Q: What does HSE06 on r²SCAN+rVV10 geometries give for neodymium-doped ZrO₂, antipolar orthorhombic phase (Pbca), 6.25% of cation sites doped, 1.56% of oxygen sites vacant as compensation (epitaxial constraint: polar phase (001), biaxial strain 0%, orientation of lowest energy for this phase, 1 SQS, Zr₃₀Nd₂O₆₃) (remark: not checked against measurements; 4f levels left out)?
A: The computed VBM–CBM gap (counting any defect levels) is 4.95 eV.

Task: estimate the hybrid DFT (HSE06) result for Al on La's site next to N on O's site in hexagonal La2O3 (space group P-3m1) (charge 0, spin 1/2, on the O site with 6 La at a mean 2.73 Å, about Cs symmetry, nucleus: Al with 4 O at 1.79 to 1.81 Å, part of the defect, 3.57 Å from the atom with the most spin) (remark: this charge is never the stable one; the isotropic part lacks core polarization).
Answer: ²⁷Al Fermi contact coupling A_iso -1.79 MHz and axial part b of the aluminum-27 hyperfine interaction (A∥ = A_iso + 2b) 0.40 MHz

Task: estimate the HSE06 on r²SCAN geometries result for a Zn atom (bonded to 4 O; 3.90 Å from the defect) at an O vacancy (charge 0; the missing O was bonded to 4 Zn; nearest metals Zn at 1.5 Å, Zn at 1.5 Å, Zn at 1.9 Å, Zn at 2.4 Å and Zn at 3.4 Å) in amorphous Ga-Zn oxide (Ga:Zn = 1:5) (remark: such values missed their lab check; a learned potential made the glass).
Answer: ⁶⁷Zn quadrupolar coupling constant C_Q -18.3 MHz

Task: estimate the binary-encounter-Bethe (BEB) theory on G0W0 levels//ωB97X-D3(BJ) result for gaseous Si(SiMe3)Cl2 (name: dichloro(trimethylsilyl)silicon) (remark: this method missed its lab check).
Answer: peak electron-impact total ionization cross section (TICS) 23.5 Å²

Q: What does r²SCAN ΔSCF on r²SCAN+rVV10 geometries give for a surface Al atom (bonded to 5 O; 2.4 Å below the adsorbate-free surface's top heavy atom) beside intact adsorbed ZnEt2 on pristine surface of amorphous Al₂O₃ (adsorbed at an areal density of 0.90/nm²) (remark: its lab check passed, but had no case like this; one small patch, and a learned potential made the glass; at best metastable, as a reacted form is lower; a bond of the surface opens)?
A: The XPS chemical shift of Al 2p3/2 from the substrate component is 0.50 eV, the Al 2p3/2 initial-state shift vs. the substrate line is 0.47 eV and the final-state contribution to the Al 2p3/2 core-level shift relative to the substrate peak is 0.03 eV.

Q: What does RPBE//rev-vdW-DF2 give for HfH(NH)* → Hf(NH)* + H* on Hf/N-terminated HfN(100) (remark: this method puts whole depositions too far uphill)?
A: The reaction energy with each species adsorbed separately is 0.70 eV.

Q: What does HSE06 on r²SCAN geometries give for a Ga atom (bonded to 4 O; 3.08 Å from the defect) at an O vacancy (charge 0; the missing O was bonded to 3 Ga; nearest metals Ga at 1.2 Å, Ga at 1.7 Å, Ga at 2.6 Å, Ga at 3.1 Å and Ga at 3.1 Å) in amorphous gallium-zinc oxide (5:1 Ga:Zn) (remark: such values missed their lab check; a learned potential made the glass; includes a lasting rearrangement of the glass)?
A: The ⁷¹Ga NMR quadrupolar coupling parameter C_Q is -13.5 MHz.

Task: estimate the HSE06-D3(BJ)//r²SCAN+rVV10 result for the ligand transfer F* + Sn(acac)2 → acac* + SnF(acac), which hands acac to a top Y atom (originally bonded to 8 F) on YF₃ (010) surface (1.66 nm² supercell) (remark: r2SCAN+rVV10 missed its lab check on barriers; a lower path may exist).
Answer: activation energy from an intermediate 0.43 eV, saddle-point energy relative to the separated reactants -1.02 eV and activation energy of the reverse reaction, measured from the adsorbed products 0.49 eV

Q: What does r²SCAN+rVV10 give for monoclinic (P21/c) Hf0.5Zr0.5O2 with La on 6.25% of the cation sites and W on 3.12% of the cation sites (stress-free, one quasi-random Zr15Hf14La2WO64 cell) (remark: not checked against measurements)?
A: The ΔE vs. Pca2_1 is -17.4 meV per formula unit.

Q: What does RPBE ΔSCF on r²SCAN+rVV10 geometries give for a Cl atom (bonded to Ti of the surface; one of 2 alike) of intact adsorbed GaCl3 on pristine TiN (100) facet (adsorbed at an areal density of 0.86/nm²) (remark: its lab check passed, but had no case like this; partly dissociated, with a bond stretched by over 18%; at best metastable, as a reacted form is lower)?
A: The Cl 2p3/2 core-level binding energy relative to EF (calibrated against one experimental peak) is 198.15 eV.

Q: What does r²SCAN+rVV10 give for a surface Hf atom (bonded to 6 O; 0.9 Å below the adsorbate-free surface's top heavy atom) beside reacted SiF4 (split into F3Si (on Hf and O) and F (on Hf)) on bare monoclinic HfO2(001) (coverage 0.95 per nm²) (remark: the surface is metastable, as it has a lower form; other products may be lower)?
A: The shortest Hf–O bond is 2.02 Å and the longest Hf–O bond is 2.35 Å.

Q: What does PBEsol on HSE06 geometries give for Zr on Si's site next to Zr on Si's site in alpha-quartz SiO2 (space group P3221) (charge -1, spin 1/2, about C1 symmetry, nucleus: Zr with 4 O at 1.93 to 1.97 Å, part of the defect, 3.06 Å from the atom with the most spin) (remark: hardly checked against measurements for such a metal; a lower, rearranged state exists; the orbital term is left out, and may be large; the isotropic part lacks core polarization)?
A: The anisotropic component (A∥ − A_iso)/2 of the ⁹¹Zr hyperfine tensor is -14.8 MHz.

Task: estimate the optB88-vdW//rev-vdW-DF2 result for Ti(CH3C(CH3)O) adsorbed on Si/Ti-terminated C54-TiSi2(131) (axes a < b < c) (remark: the same calculation in rev-vdW-DF2 missed its lab check).
Answer: ΔE_form (ref. Ti(s), CH₄(g), H₂O(g), H₂(g)) 0.31 eV

Q: What does binary-encounter-Bethe (BEB) theory on G0W0 levels//ωB97X-D3(BJ) give for gaseous SrS (name: strontium monosulfide) (remark: not checked against measurements)?
A: The electron energy at the ionization cross section maximum is 35 eV.

Task: estimate the r²SCAN with HSE06 band edges result for a Cr interstitial in rhombohedral FOY (space group R-3m, No. 166) (remark: a lower state may be missing; less sure for a partly filled d or f shell; the host's gap may be too narrow).
Answer: trap level Et − Ev (2+/+) 4.34 eV, trap depth Ec − Et (2+/+) 2.30 eV, trap level Et − Ev (+/0) 5.58 eV and trap depth Ec − Et (+/0) 1.05 eV

Task: estimate the rev-vdW-DF2 result for atomic I adsorbed on Si-terminated tetragonal MoSi2(112) precovered with 1.8 C6H6 per nm² (1.65 nm² cell) (remark: an adsorbed state may be short-lived).
Answer: shortest interfacial I–Si bond, adsorbate I to surface Si 2.58 Å